DFT results

PET-OMat-S (machine-learned potential) predicts that a neutral magnesium antisite on the antimony site (5-fold site) in tetragonal Ni4La2MgSb3 (P-4m2, #115) (30-atom supercell, referenced to the pure elements) has a defect formation enthalpy ΔHf of 2.01 eV.
r²SCAN+D3(BJ) predicts that a neutral lithium-site vacancy (site 2 of 2) in rhombohedral InLi2NaF6 (R3, #146) (40-atom supercell, referenced to the pure elements) has a defect formation enthalpy ΔHf of 7.71 eV.
PBEsol predicts that a neutral nickel-site vacancy in tetragonal In5Ni (I4/mcm, #140) (24-atom supercell, In-rich conditions) has a defect formation enthalpy ΔHf of 0.45 eV.
r2SCAN gives a neutral Ta vacancy (site 2 of 2) in Ta2TiC3 (P-3m1) (48-atom cell, from the pure elements) a defect formation enthalpy ΔHf of 5.23 eV.
r2SCAN predicts that a neutral niobium antisite on the molybdenum site (site 1 of 3) in rhombohedral Mo7Nb (R-3m, #166) (32-atom supercell, Nb-rich conditions) has a defect formation enthalpy ΔHf of -0.38 eV.
HSE06 gives a neutral Hf-on-Al antisite in Hf2IrAl3 (R-3m) (24-atom cell, from the pure elements) (remark: doubtful: it includes the strain energy of another functional's geometry) a defect formation enthalpy ΔHf of 1.61 eV.
SCAN+rVV10 predicts that a neutral Nb vacancy in Nb2Cr3Si (P63/mmc) (36-atom cell, from the pure elements) (remark: doubtful: it includes the strain energy of another functional's geometry) has a defect formation enthalpy ΔHf of 5.03 eV.
PBEsol predicts that a neutral silicon-site vacancy (site 6 of 7) in monoclinic ordered Sn0.125Si0.875 (P21/m, #11) (32-atom supercell, Si-rich conditions) has a defect formation enthalpy ΔHf of 2.31 eV.
r²SCAN+SOC gives a neutral vanadium-site vacancy in rhombohedral Sn2Mo3V3 (R32, #155) (32-atom supercell, referenced to the pure elements) (remark: doubtful: it includes the strain energy of another functional's geometry) a defect formation enthalpy ΔHf of 2.62 eV.
HSE06 predicts that a neutral nitrogen-site vacancy (site 4 of 4) in monoclinic Zr3Hf4N7 (C2/m, #12) (42-atom supercell, referenced to the pure elements) (remark: doubtful: it includes the strain energy of another functional's geometry) has a defect formation enthalpy ΔHf of 3.38 eV.
PBEsol gives a neutral aluminum antisite on the platinum site in tetragonal Al4Ni3Pt (I4/mmm, #139) (32-atom supercell, referenced to the pure elements) a defect formation enthalpy ΔHf of 2.46 eV.
MS1 predicts that a neutral molybdenum-site vacancy (next to 3 Al, 10 Mo and 1 Ti) in monoclinic AlMo6Ti (C2/m, #12) (24-atom supercell, referenced to the pure elements) (remark: doubtful: it includes the strain energy of another functional's geometry) has a defect formation enthalpy ΔHf of 3.16 eV.
WC gives a neutral Pd-on-Si antisite in SrMgPdSi2 (I-4m2) (25-atom cell, from the pure elements) (remark: doubtful: it includes the strain energy of another functional's geometry) a defect formation enthalpy ΔHf of 0.24 eV.
r2SCAN gives a neutral gallium antisite on the nitrogen site in hexagonal ordered Sc2In0.5Ga0.5N (P-6m2, #187) (32-atom supercell, referenced to the pure elements) a defect formation enthalpy ΔHf of 6.84 eV.
r²SCAN+D3(BJ) gives a neutral Sn-on-Hf antisite (site 1 of 2) in Hf2TaSnS8 (P3m1) (48-atom cell, from the pure elements) a defect formation enthalpy ΔHf of 4.42 eV.
HSE06 predicts that a neutral cobalt-site vacancy in rhombohedral NiCoHf2Si2 (R3m, #160) (24-atom supercell, referenced to the pure elements) (remark: doubtful: it includes the strain energy of another functional's geometry) has a defect formation enthalpy ΔHf of 0.05 eV.
PBEsol gives a neutral germanium antisite on the rhodium site in tetragonal GaRh2LaGe (I4mm, #107) (25-atom supercell, referenced to the pure elements) a defect formation enthalpy ΔHf of 1.59 eV.
PBEsol predicts that a neutral hafnium-site vacancy in tetragonal ordered Hf0.25Zr0.25Ti0.5N (P4/mmm, #123) (32-atom supercell, referenced to the pure elements) has a defect formation enthalpy ΔHf of 3.76 eV.
r2SCAN gives a neutral zirconium-site vacancy in monoclinic TaZrC2 (C2/m, #12) (32-atom supercell, referenced to the pure elements) (remark: doubtful: it includes the strain energy of another functional's geometry) a defect formation enthalpy ΔHf of 6.05 eV.
PET-MAD-S 1.6 (machine-learned potential) predicts that a neutral zinc-site vacancy in triclinic Ga3ZnLa (P-1, #2) (30-atom supercell, referenced to the pure elements) has a defect formation enthalpy ΔHf of 0.40 eV.
r2SCAN gives a neutral germanium-site vacancy in orthorhombic Cu2GeTe3 (Fdd2, #43) (24-atom supercell, referenced to the pure elements) a defect formation enthalpy ΔHf of 1.03 eV.
PET-OMat-S (machine-learned potential) gives a neutral aluminum antisite on the gallium site (next to 1 As and 3 P) in rhombohedral ordered Ga0.375Al0.625P0.5As0.5 (R3m, #160) (48-atom supercell, referenced to the pure elements) a defect formation enthalpy ΔHf of -0.39 eV.
MS1 predicts that a neutral aluminum antisite on the niobium site in rhombohedral AlMo4Nb2Ti (R-3m, #166) (32-atom supercell, referenced to the pure elements) (remark: doubtful: it includes the strain energy of another functional's geometry) has a defect formation enthalpy ΔHf of 0.06 eV.
PET-OMAD-S (machine-learned potential) gives a neutral carbon antisite on the silicon site in trigonal V10Si6C (P-31m, #162) (34-atom supercell, referenced to the pure elements) a defect formation enthalpy ΔHf of 1.97 eV.